Computed values

Compound & System & Functional & Distance from the W atom to its nearest neighbour, Si (charge 0) [Å] & Displacement of the W atom from the lattice site (charge 0) [Å] & Distance from the W atom to its nearest neighbour, Si (charge -1) [Å] & Displacement of the W atom from the lattice site (charge -1) [Å] \\
\hline
Si & substitutional W atom (W_Si) & DD-RSH-CAM & 2.42 & 0.12 & 2.39 & 0.06 \\